Relaxed structures from a DFT study of interstitial Li in Zn4SeS3 (P-43m)

They can include metastable forms and reference structures, such as a clean host or a free molecule. Learned potentials proposed many of the starting structures, and made any amorphous part.

A periodic cell (LiS18Se6Zn24, net moment 1 μB), relaxed in HSE06:
49
Lattice="-5.4591 -5.4591 5.4591 -5.4591 5.4591 5.4591 -5.4591 0 -10.9182" pbc="T T T"
S -8.172 0.026 -8.2
Zn -9.497 -1.371 -6.857
Zn -6.837 1.412 -6.863
S -8.213 2.792 -5.572
S -8.155 -2.739 -5.489
Se -5.434 0.006 -5.48
Se -10.868 0.045 -5.44
Zn -6.837 -1.391 -4.07
Zn -12.315 -1.317 -4.057
Zn -9.595 -3.868 -4.006
Zn -9.437 1.466 -4.03
Zn -7.321 3.428 -3.397
S -10.904 2.805 -2.786
S -5.418 -2.685 -2.745
S -10.962 -2.631 -2.684
S -8.177 -0.03 -2.73
S -2.674 0.014 -2.722
S -13.637 0.061 -2.695
Zn -6.815 -3.978 -1.414
Zn -4.036 -1.362 -1.409
Zn -6.868 1.427 -1.414
Zn -12.143 1.459 -1.433
Zn -9.459 4.074 -1.444
Zn -9.534 -1.333 -1.337
S -8.164 -2.697 -0.002
Se -16.31 0.041 -0.002
Se -5.455 0.007 -0.012
S -8.2 2.739 0.02
Se -10.985 -0.034 0.08
Li -13.449 -0.2 0.23
Zn -9.454 -4.078 1.365
Zn -6.845 -1.37 1.404
Zn -1.402 -1.35 1.365
Zn -9.546 1.392 1.383
Zn -4.036 1.396 1.358
Zn -6.863 4.086 1.361
S -5.438 -2.692 2.735
S -8.165 0.033 2.727
S -13.66 0.147 2.698
S -5.49 2.704 2.655
S -10.731 -2.788 2.803
Zn -4.158 4.043 3.911
Zn -6.827 -4.02 4.058
Zn -9.453 -1.349 4.089
Zn -6.84 1.402 4.069
Se -10.902 0.036 5.45
S -8.168 2.756 5.446
S -8.137 -2.699 5.485
Zn -9.509 1.444 6.857

A periodic cell (LiS18Se6Zn24, charge +1), relaxed in DD-RSH-CAM with forces of up to 0.11 eV/Å left:
49
Lattice="-5.4591 -5.4591 5.4591 -5.4591 5.4591 5.4591 -5.4591 0 -10.9182" pbc="T T T"
Zn -6.877 1.396 -6.867
Se -10.909 -0.016 -5.455
Se -5.436 0.023 -5.488
S -8.2 2.721 -5.469
S -8.171 -2.741 -5.434
Zn -9.637 -4.056 -4.066
Zn -6.853 -1.282 -4.062
Zn -9.532 1.402 -4.074
S -10.944 -2.705 -2.717
S -8.204 0.029 -2.714
S -2.734 -0.01 -2.733
S -5.449 2.72 -2.716
S -10.909 2.75 -2.745
Zn -12.312 1.396 -1.484
Zn -9.487 -1.428 -1.43
Zn -4.037 -1.386 -1.38
Zn -6.843 1.4 -1.383
Zn -9.525 4.043 -1.392
Zn -6.858 -4.057 -1.284
S -8.202 -2.708 0.028
Se -10.906 -0.004 -0.008
Se -5.456 -0.011 -0.002
S -8.171 2.749 -0.008
Zn -9.517 -4.065 1.415
Zn -12.311 -1.481 1.394
Zn -6.839 -1.392 1.417
Zn -1.414 -1.398 1.385
Li -12.285 1.373 1.374
Zn -9.428 1.395 1.398
Zn -4.06 1.394 1.396
Zn -6.843 4.062 1.417
S -5.454 -2.738 2.735
S -13.633 0.028 2.713
S -8.17 -0.005 2.746
S -2.729 -0.011 2.728
S -10.941 2.717 2.713
S -5.456 2.717 2.729
Zn -4.076 -1.387 4.038
Zn -4.065 4.054 4.048
Zn -6.868 -4.06 4.054
Zn -9.509 -1.401 4.065
Zn -6.84 1.399 4.072
Se -5.477 5.441 5.436
S -8.192 -2.74 5.455
Se -10.902 -0.015 5.473
S -8.192 2.72 5.452
Zn -6.878 -1.395 6.839
Zn -9.521 1.405 6.856
S -8.2 -0.005 8.179

A periodic cell (LiS18Se6Zn24, net moment 1 μB), relaxed in DD-RSH-CAM with forces of up to 0.11 eV/Å left:
49
Lattice="-5.4591 -5.4591 5.4591 -5.4591 5.4591 5.4591 -5.4591 0 -10.9182" pbc="T T T"
S -8.172 0.027 -8.196
Zn -9.493 -1.374 -6.853
Zn -6.839 1.413 -6.855
S -8.21 2.811 -5.572
S -8.152 -2.754 -5.495
Se -5.435 -0.001 -5.482
Se -10.862 0.046 -5.436
Zn -6.841 -1.399 -4.074
Zn -12.32 -1.308 -4.054
Zn -9.602 -3.856 -4.001
Zn -9.43 1.471 -4.032
Zn -7.304 3.438 -3.406
S -10.902 2.813 -2.795
S -5.416 -2.685 -2.748
S -10.974 -2.62 -2.674
S -8.178 -0.036 -2.73
S -2.671 0.016 -2.719
S -13.636 0.067 -2.68
Zn -6.816 -3.98 -1.42
Zn -4.037 -1.361 -1.409
Zn -6.868 1.425 -1.416
Zn -12.127 1.456 -1.432
Zn -9.453 4.077 -1.45
Zn -9.54 -1.33 -1.328
S -8.163 -2.698 -0.004
Se -16.296 0.043 0
Se -5.458 0.006 -0.013
S -8.204 2.736 0.021
Se -11.01 -0.059 0.104
Li -13.458 -0.195 0.226
Zn -9.453 -4.083 1.359
Zn -6.845 -1.372 1.405
Zn -1.403 -1.343 1.36
Zn -9.554 1.383 1.379
Zn -4.035 1.393 1.354
Zn -6.866 4.086 1.359
S -5.499 2.694 2.646
S -5.436 -2.692 2.736
S -8.166 0.035 2.724
S -13.656 0.148 2.68
S -10.723 -2.79 2.803
Zn -4.166 4.04 3.903
Zn -6.822 -4.022 4.063
Zn -9.451 -1.345 4.092
Zn -6.84 1.398 4.073
S -8.169 2.755 5.446
S -8.134 -2.698 5.486
Se -10.904 0.039 5.45
Zn -9.507 1.442 6.861

A periodic cell (LiS18Se6Zn24, charge -1), relaxed in DD-RSH-CAM with forces of up to 0.11 eV/Å left:
49
Lattice="-5.4591 -5.4591 5.4591 -5.4591 5.4591 5.4591 -5.4591 0 -10.9182" pbc="T T T"
Zn -9.516 -1.311 -6.851
Zn -6.809 1.387 -6.866
Se -5.351 -0.066 -5.579
S -8.176 2.812 -5.649
S -8.178 -2.702 -5.524
Se -10.79 0.133 -5.374
Zn -6.802 -1.389 -4.133
Zn -12.288 -1.259 -4.077
Zn -9.58 -3.816 -4.018
Zn -9.312 1.633 -3.857
Zn -7.403 3.306 -3.262
S -11.072 2.786 -2.796
S -5.41 -2.669 -2.748
S -10.989 -2.619 -2.705
S -8.16 -0.125 -2.727
S -2.659 0.029 -2.713
Zn -9.328 3.88 -1.631
Zn -6.843 -3.929 -1.429
Zn -4.045 -1.341 -1.429
Zn -12.224 1.427 -1.418
Zn -6.919 1.415 -1.415
Zn -9.548 -1.372 -1.339
S -8.173 -2.691 0.034
Se -16.306 0.045 -0.001
Se -5.456 0.018 -0.008
Se -10.982 -0.037 0.075
S -8.21 2.691 0.11
Li -13.367 -0.32 0.352
Zn -9.479 -4.121 1.338
Zn -1.456 -1.324 1.33
Zn -6.853 -1.358 1.414
Zn -9.56 1.356 1.434
Zn -4.047 1.435 1.354
Zn -6.876 4.088 1.365
S -5.437 -2.667 2.74
S -2.736 0.055 2.695
S -13.65 0.252 2.662
S -5.506 2.715 2.659
S -10.703 -2.818 2.795
S -8.154 0.022 2.771
Zn -4.142 4.038 3.906
Zn -6.816 -4.007 4.067
Zn -9.469 -1.374 4.088
Zn -6.807 1.393 4.1
Se -10.928 0.043 5.427
S -8.194 2.761 5.41
S -8.118 -2.676 5.495
Zn -9.53 1.462 6.837
S -8.217 0.067 8.184

A periodic cell (LiS18Se6Zn24, net moment 1 μB), relaxed in DD-RSH-CAM:
49
Lattice="-5.4591 -5.4591 5.4591 -5.4591 5.4591 5.4591 -5.4591 0 -10.9182" pbc="T T T"
Zn -6.887 1.345 -6.844
S -8.148 -2.755 -5.514
S -8.209 2.722 -5.507
Se -10.873 -5.401 -5.413
Se -10.893 -0.018 -5.445
Se -5.472 -0.041 -5.444
Zn -9.525 1.454 -4.066
Zn -6.94 -1.374 -3.969
Zn -4.072 1.34 -4.025
Zn -9.522 -3.932 -3.932
S -11.043 -2.707 -2.703
S -2.703 -0.011 -2.705
S -8.203 0.102 -2.711
S -10.941 2.747 -2.749
Zn -9.37 -1.558 -1.55
Zn -12.294 1.346 -1.5
Zn -6.998 -3.924 -1.401
Zn -4.015 -1.404 -1.386
Zn -6.844 1.45 -1.386
Zn -9.527 4.001 -1.387
Se -10.875 -0.062 -0.044
Se -5.465 -0.018 -0.015
S -8.159 2.749 0.026
S -8.224 -2.707 0.128
Zn -12.308 -1.526 1.383
Zn -6.831 -1.389 1.448
Zn -1.393 -1.362 1.373
Li -12.294 1.371 1.381
Zn -9.419 1.35 1.374
Zn -4.074 1.399 1.389
Zn -6.823 4.096 1.4
S -10.88 -2.741 2.741
S -5.452 -2.748 2.74
S -13.635 -0.069 2.711
S -2.748 -0.011 2.711
S -10.856 2.706 2.7
S -5.449 2.744 2.727
S -8.152 0.003 2.767
Zn -4.063 -1.403 4.031
Zn -6.849 -4.062 4.088
Zn -9.538 -1.362 4.068
Zn -6.818 1.409 4.077
S -8.223 -2.729 5.438
Se -10.972 0.062 5.403
S -8.164 2.726 5.465
Zn -6.912 -1.393 6.824
Zn -9.547 1.405 6.82
S -8.228 0.001 8.147
Zn -9.538 -1.362 9.522
